Simulation summary

With r²SCAN, we obtain for SrCrF4 (I4/mcm) a formation energy of -3.5 eV/atom.

Calculations on K5NaS3 (I-4m2, tetragonal) with HSEsol yield a volume of 31 Å³/atom.